DFT results

aqueous cleavage of the Si-O bond of Si(OH)3-OCH3 (a cluster model of deposited SiO2) by HF, associative pathway, 3 additional explicit waters, etchant concentration 1 mol/L | r2SCAN-D4/SMD//B3LYP-D4 (remark: this method missed its lab check) | Gibbs energy ΔG of the post-reactive complex relative to the reactants at infinite separation (25 °C): -9.7 kJ/mol
the gas-phase reaction BMe2(iBu) → BHMe2 + Me2C=CH2 | transition-state theory on ωB97M(2)//ωB97M-V (remark: not checked against measurements) | common logarithm of the unimolecular rate coefficient in the high-pressure limit (s⁻¹), 200 °C: -1.5 | common logarithm of the unimolecular rate coefficient in the high-pressure limit (s⁻¹), 300 °C: 0.9 | common logarithm of the unimolecular rate coefficient in the high-pressure limit (s⁻¹), 400 °C: 2.6